First-principles data

Calculations on the zinc chromium protactinium oxide Zn₃Cr₄PaO₁₂ [#204] with r2SCAN+U yield a free-carrier plasma frequency of 1.19 eV, a Fermi velocity v_F (rms) of 1.25 ×10⁵ m/s and a figure of merit ρ_0λ of 46.8 ×10⁻¹⁶ Ω m². Calculations on the bismuth chromium oxide Bi₆Cr₂O₁₅ [#37] with r2SCAN + spin-orbit coupling yield a SOC-induced valence-band spin splitting of 6 meV, a conduction-band spin splitting of 7 meV and a spin-splitting parameter α of the conduction band of 0.09 eV Å.